Calculated properties

Within r2SCAN ΔSCF on r2SCAN+rVV10 geometries, a surface Ru atom (bonded to 6 Al and 4 Ru, and to 2 C of the adsorbate; 0.2 Å above the adsorbate-free surface's top heavy atom; one of 3 alike) beside intact adsorbed (benzene)(1,3-cyclohexadiene)ruthenium on pristine RuAl(110) (adsorbed at a surface density of 1.00 × 10¹⁴ per cm²) (remark: its lab check passed, but had no case like this; partly dissociated, with a bond stretched by over 18%; at best metastable, as a reacted form is lower) is found to have a core-level Ru 3d5/2 binding-energy shift (relative to the substrate's own line) of 0.33 eV, an initial-state part of the Ru 3d5/2 shift (relative to the substrate's own line) of 0.33 eV and a final-state (screening) part of the Ru 3d5/2 shift (relative to the substrate's own line) of 0.00 eV.